1. clean TiN(100), reaction C2H5S2* → C2H4S + S* + H* at a full inhibitor layer of 1,2-ethanedithiol (bound by ethanedithiol → C2H5S2* + ½ H2; 3.4 per nm²), in-plane cell area 1.78 nm²: transition-state theory on r2SCAN+rVV10 (remark: this method missed its lab check on layers' densities and losses; with estimated vibrations) log₁₀(A_f/s⁻¹) at 250 °C 14.6, log10(k_f/s⁻¹) at 250 °C -7.5
2. hydroxylated monoclinic HfO2(-111) surface with 2.3 terminal and 2.3 bridging OH groups per nm², reaction O-H* + MoF6 → O-MoF5* + HF (with that O pulled off the surface), in-plane cell area 1.31 nm²: HSE06-D3(BJ)//r2SCAN+rVV10 (remark: not checked against measurements) reaction energy from the separated reactants to the separated products -2.93 eV
3. bare W(110) surface, reaction MoCl5 → MoCl4* + Cl* at a full inhibitor layer of octylphosphonic acid (bound by OctPO3H2 → PC8H18O3* + ½ H2; 5.4 per nm²), less one molecule per cell,, at a gas pressure of 10 Pa, in a 1.48 nm² simulation cell: transition-state theory on r2SCAN+rVV10 (remark: not checked against measurements; an inhibitor lifts off the surface, over an unknown barrier; from a constrained structure, not a true saddle; includes a rearrangement of the surface; other bonds change too; the inhibitors move aside, over an unknown barrier; the reference layer relaxed to a lower form; the top may be a constrained point on the way into the layer; the top may be too high; with estimated vibrations) log10 of the backward rate constant (s⁻¹) at 400 °C -3.5, decadic logarithm of the reaction probability per incident molecule at 400 °C 0.0
4. bare Cu(111) surface, HfCl4 adsorbed on a full inhibitor layer of 1-hexene (bound by BuCHCH2 → C6H11* + ½ H2; 2.7 per nm²), at a gas pressure of 10 Pa, in a 1.48 nm² simulation cell: transition-state theory on r2SCAN+rVV10 (remark: not checked against measurements; with estimated vibrations) log10(θ) at adsorption-desorption equilibrium for the intact molecule, 250 °C, reactions ignored -7.4